First-principles data

At the LDA level, trigonal CaMg2Sb2 (P-3m1) shows a theoretical band gap of 0.61 eV.